formula	symmetry	system	theory	remark	result
tetragonal BaBi6Sr	P4/mmm, tetragonal	-	r²SCAN	doubtful: it includes the strain energy of another functional's geometry	E_f -0.47 eV/atom
monoclinic Br3Cl3Ru2	Pm, monoclinic	neutral Br-on-Cl antisite (site 5 of 6), cell size N_atoms = 32	PBE+D3(BJ)	doubtful	electronic DOS in a window of about ±0.4 eV centered on the Fermi energy 0.574 states/eV per atom
Au2CuSn	P4mm	(110) surface, 7.5 Å film	PET-OMAD-S (machine-learned potential)	-	surface formation energy 0.58 J/m2
(0 1 0) monoclinic GeNi2Si surface	P2_1/m, monoclinic	3.4 Å thin film	GGA-PBE	-	surface formation energy 1.37 J/m2